Simulation summary

Within r²SCAN+rVV10, Y4Sb3Te3 in P4mm is found to have a bulk modulus B of 48 GPa.
BeAcSi in P6_3/mmc, no. 194 was studied in r2SCAN meta-GGA, where its bulk modulus B equals 75 GPa.
Within r²SCAN+rVV10, MgAlSbTe in Pmn21 is found to have a bulk modulus B of 46 GPa.
Within r2SCAN meta-GGA, Ti9O2N4 in P-3c1, no. 165 is found to have a bulk modulus B of 231 GPa.
Within r2SCAN meta-GGA, Ti4GaN2 in Cmcm is found to have a bulk modulus B of 195 GPa.
Zn2Ni in Cmcm, no. 63 was studied in r2SCAN meta-GGA, where its bulk modulus B equals 144 GPa.
Zr2ScB4C in R-3m, no. 166 was studied in r2SCAN meta-GGA, where its bulk modulus B equals 217 GPa.
Within r2SCAN meta-GGA, ordered Ga0.2Al0.8 in I4/m, no. 87 is found to have a bulk modulus B of 85 GPa.